formula & symmetry & functional & calculated band gap [eV] \\
\hline
PbHg2TeSSe & P2_1, #4 & optB86b-vdW & 1.0 \\